Computed values

Q: What does r²SCAN ΔSCF on r²SCAN+rVV10 geometries give for a Hf atom (bonded to 4 N, and to O of the surface) of intact adsorbed Hf(NEtMe)4 on hydroxylated m-HfO2(-111) termination (per nm²: 2.3 terminal OH, 2.3 μ-OH, 2.3 H2O) (coverage 0.76 per nm²) (remark: its lab check passed, but had no case like this; at best metastable, as a reacted form is lower; a bond of the surface opens; less sure for a transition metal in a compound)?
A: The core-level Hf 4f7/2 binding-energy shift (relative to the substrate's own line) is -0.68 eV, the initial-state part of the Hf 4f7/2 shift (relative to the substrate's own line) is -0.60 eV and the final-state (screening) part of the Hf 4f7/2 shift (relative to the substrate's own line) is -0.08 eV.